First-principles data

When RuP4 (ruthenium tetraphosphide) (C2/c) is calculated with DFT (PBE), the density is 4.64 g cm⁻³, the signed distance to the hull of all other phases (positive above) is 21 meV atom⁻¹ and the cohesive energy per atom is 4.59 eV per atom. In the lab, RuP4 (r (CdP4 type), P21/c) shows a density of 4.86 g/cm³ (298 K, X-ray density).

We ran r2SCAN+rVV10 on Ga2S3O10F2 (P1) and found that its compression modulus is 35 GPa.